Within HSE06 on r²SCAN geometries, a Ga atom (bonded to 4 O; 3.37 Å from the defect) at an O vacancy holding two H (charge +2; as one H on metal and a hydroxyl; the missing O was bonded to 3 Ga; nearest metals Ga at 1.7 Å, Ga at 2.1 Å, Ga at 2.9 Å, Ga at 3.3 Å and Ga at 3.4 Å) in amorphous Ga2O3 (remark: such values missed their lab check; a learned potential made the glass) is found to have a nuclear quadrupole coupling constant C_Q of ⁷¹Ga of 22.1 MHz. A surface N atom (bonded to 2 H and Si, and to Hf of the adsorbate; level with the adsorbate-free surface's top heavy atom; one of 2 alike) beside intact adsorbed HfCl4 on amorphous Si₂N₂O with surface densities of 1.7 NH₂, 3.4 OH and 3.4 NH per nm² (coverage 0.85 per nm²) was studied in r²SCAN ΔSCF on r²SCAN+rVV10 geometries (remark: its lab check passed, but had no case like this; one small patch, and a learned potential made the glass; the surface is metastable, as it has a lower form), where its N 1s binding energy (referenced to the vacuum level of the adsorbate-free surface, calibrated to one measured line) equals 404.41 eV, its N 1s binding energy shift relative to the substrate peak equals 2.21 eV, its N 1s initial-state shift vs. the substrate line equals 1.46 eV and its relaxation contribution to the N 1s chemical shift with respect to the substrate peak equals 0.75 eV.